DFT results

Au$_2$Nb(001) in Cmcm, No. 63 (film thickness 12.0 Å) was studied in DFT-LDA, where its work function equals 5.2 eV.
Within DFT (PBEsol), the (0001) surface of Co3Ga4 in R-3m (12.8 Å film) is found to have a work function of 4.7 eV.
Within r2SCAN+rVV10, Ru$_2$Ti$_3$(101) in P4/mmm, No. 123 (film thickness 9.0 Å) is found to have a work function of 3.9 eV.
InCuPtHf(110) in F-43m, No. 216 (film thickness 9.1 Å) was studied in HSEsol+SOC, where its work function equals 4.4 eV.